4H-SiC [P6<sub>3</sub>mc], fluorine–scandium complex (F<sub>i</sub>–Sc<sub>Si</sub>), 4H polytype, charge +1, spin 1/2, on the quasi-cubic site of Si, about Cs symmetry, nucleus: F with 1 C at 1.45 Å and 1 Sc at 1.88 Å, part of the defect, 2.48 Å from the atom with the most spin by DFT-HSE06 (remark: in a test radical the isotropic part was over 25% off the all-electron value) → smallest-magnitude principal value of the ¹⁹F hyperfine tensor 68.7 MHz, ¹⁹F principal hyperfine coupling constant (intermediate in magnitude) 73.5 MHz, principal value of A(¹⁹F) with the largest magnitude 142 MHz, core spin-polarization component of the ¹⁹F isotropic HFCC -13.8 MHz
monoclinic ZrO<sub>2</sub> [P2<sub>1</sub>/c], fluorine–fluorine complex (FO–FO), charge +1, spin 1/2, on the O site with 3 Zr at a mean 2.09 Å and the O site with 3 Zr at a mean 2.09 Å, about C1 symmetry, nucleus: F with 3 Zr at 2.15 to 2.29 Å, part of the defect, 2.21 Å from the atom with the most spin by DFT-HSE06 (remark: in a test radical the isotropic part was over 25% off the all-electron value) → smallest-magnitude principal value of the ¹⁹F hyperfine tensor -17.5 MHz, ¹⁹F principal hyperfine coupling constant (intermediate in magnitude) -20.8 MHz, principal value of A(¹⁹F) with the largest magnitude 54.0 MHz, core spin-polarization component of the ¹⁹F isotropic HFCC -12.8 MHz
monoclinic HfO2 [P21/c], F on O's site next to Si on Hf's site, charge 0, spin 1/2, on the O site with 3 Hf at a mean 2.08 Å, about C1 symmetry, nucleus: F with 2 Hf at 2.07 to 2.19 Å, part of the defect, 2.54 Å from the atom with the most spin by DFT-HSE06 (remark: in a test radical the isotropic part was over 25% off the all-electron value) → smallest-magnitude principal value of the ¹⁹F hyperfine tensor 304 MHz, ¹⁹F principal hyperfine coupling constant (intermediate in magnitude) 305 MHz, principal value of A(¹⁹F) with the largest magnitude 411 MHz, core spin-polarization component of the ¹⁹F isotropic HFCC -17.1 MHz
cubic In<sub>2</sub>O<sub>3</sub>, fluorine–molybdenum complex (F<sub>i</sub>–Mo<sub>In</sub>), charge +1, spin 1/2, on the In site with 6 O at a mean 2.19 Å, about C1 symmetry, nucleus: F with 1 Mo at 2.07 Å, 2 In at 2.21 to 2.37 Å and 2 O at 2.30 to 2.36 Å, part of the defect, 2.07 Å from the atom with the most spin by DFT-HSE06 (remark: in a test radical the isotropic part was over 25% off the all-electron value) → smallest-magnitude principal value of the ¹⁹F hyperfine tensor -6.75 MHz, ¹⁹F principal hyperfine coupling constant (intermediate in magnitude) -20.8 MHz, principal value of A(¹⁹F) with the largest magnitude 51.1 MHz, core spin-polarization component of the ¹⁹F isotropic HFCC -5.07 MHz